Crystal, Space group, Functional, Result
Ba3Zn2Si4, C2/m, DFT (r2SCAN), average interband ε₂ between 800 and 2500 nm 13
Ag7Zn2, P-62m, DFT (r2SCAN), elastic stiffness constant C11 155 GPa; elastic stiffness constant C12 83.5 GPa; elastic stiffness constant C13 75.0 GPa; elastic stiffness constant C33 151 GPa; elastic stiffness constant C44 19.4 GPa
MnNbS4, P2/m, r2SCAN+rVV10, μ_0M_s 0.37 T; spin polarization at E_F 35 %
YScNi2Zn, Imm2, DFT (r2SCAN), average Bader volume of Y 15.4 Å^3; average Bader volume of Sc 12.2 Å^3; average Bader volume of Ni 19.4 Å^3; average Bader volume of Zn 18.5 Å^3
Na3PaPu2N6, C2/m, DFT (r2SCAN), electron effective mass m_e* along the b direction 0.18 m0
Rb3CeTb2S6, C2/m, r2SCAN+rVV10, spacing between the uppermost valence band and the next one of like spin 1.98 eV; absolute VBM↑–VBM↓ separation 1.95 eV
Sc2TaRu5B2, P4/mbm, DFT (r2SCAN), enthalpy of formation -0.64 eV/atom
K2MoBr4F2, Fmmm, r2SCAN+U+rVV10 shifted to the HSE06 gap, calculated absorption edge offset above E_g 0.95 eV; optical absorption edge at 10 μm⁻¹ (direct transitions only) 3.91 eV; α at 589 nm (direct transitions only) 0.00 per μm; η_max of an ideal 0.5 μm thick solar cell (direct transitions only) 3.8 %